## bare Cu(111), reaction Ru(EtCp)2 → C14H17Ru* + H* (by C-H scission; Ru(EtCp)2 = bis(ethylcyclopentadienyl)ruthenium) at a full inhibitor layer of butylamine (bound by BuNH2 → C4H10N* + ½ H2; 6.1 per nm²), less one molecule per cell,, 1.48 nm² cell
r2SCAN+rVV10 results
remark: not checked against measurements
reaction energy before product desorption, relative to the separated reactants: 0.98 eV

## SiBCN (amorphous, 8 at% H, model formula Si₂₈B₂₄N₅₄C₈H₁₀), reaction B-C + HF → B-F + H-C of one molecule with one B-C bond, one bond picked for low TS energy, r = 1.59 Å, attacked B coordination: 2 N + 1 C, leaving C coordination: 3 B + 1 Si (99°, 116°, 126° to the bond)
r2SCAN+rVV10 results
remark: this method missed its lab check on reaction energies; the glass is a bond-switching model; this glass's gap and easiest reactions may be those of defects
E(product) − E(empty glass) − E(free molecule): -2.05 eV

## amorphous Ta₂O₅ with 4.7×10¹⁴ OH/cm², reaction Ru(dmbd)(CO)3 → Ru(dmbd)(CO)2* + CO (Ru(dmbd)(CO)3 = tricarbonyl(2,3-dimethylbutadiene)ruthenium), surface cell area 1.27 nm²
ωB97M-V//r2SCAN+rVV10 results
remark: not checked against measurements; one patch of a glass that a learned potential made; other bonds change too; the slab has a lower form
reaction energy before product desorption, relative to the separated reactants: -0.15 eV
reaction energy from the separated reactants to the separated products: 0.12 eV
by-product desorption energy: 0.28 eV

## bare molybdenum(110), reaction Si(nPr)(OMe)3 → SiC5H13O2* + CH2O* + H* (in which further bonds part too; Si(nPr)(OMe)3 = trimethoxy(propyl)silane), surface cell area 1.12 nm²
optB88-vdW//r2SCAN+rVV10 results
remark: not checked against measurements; other bonds change too
reaction energy to the adsorbed products relative to the separated reactants (annealed surface): -2.95 eV

## the reaction CH3NC(CH3)N* → CH3NC(CH2)N* + H* on Al-terminated RuAl(100)
rev-vdW-DF2 results
remark: not checked against measurements; the program warned about an electronic state
energy change of the surface reaction, each species adsorbed on its own: -0.10 eV

## Si(100)-(2×1), with one Cl on each dimer atom, reaction SiH3Cl → SiH3* + Cl* (opening one of the surface's Si-Si bonds), 1.18 nm² cell
r2SCAN+rVV10 results
remark: not checked against measurements
reaction energy before product desorption, relative to the separated reactants: 1.60 eV

## Si₀.₅Ge₀.₅(100)-(2×1):Cl (one Cl per dimer atom), etch step (*Ge)SiCl3 → *GeCl + SiCl2(g) (SiCl2 leaving; once the site has reacted with 2 HCl), Si site with initial bond lengths Si–Cl 2.03, 2.03, 2.04 Å and Si–Ge 2.43 Å, 2.03 and 2.43 Å bonds cleaved, 1.22 nm² cell
r2SCAN+rVV10 results
remark: not checked against measurements; includes the strain of a crowded layer; may include the relief of strain in an etched pit; one random arrangement of the alloy
reaction energy (to the adsorbed products, before desorption): 1.49 eV

## SiBrI₂(ads) → SiBrI(ads) + I(ads) on Si-terminated TaSi₂(101̄2)
optB88-vdW//rev-vdW-DF2 results
remark: not checked against measurements; the surface itself rearranges
energy change of the surface reaction, each species adsorbed on its own: -0.37 eV